Simulation summary

Calculations on the etch step COF2(g) → COF (on 1 Si) + F (on 1 Si) (COF2 breaking its C-F bond) on unpassivated Si(111)-2×2 with adatoms and rest atoms (1.54 nm² cell) with r2SCAN+rVV10 (remark: other bonds change too; the saddle covers only a later part of the step) yield a zero-point correction to the transition-state energy (relative to the separated reactants) of -0.04 eV.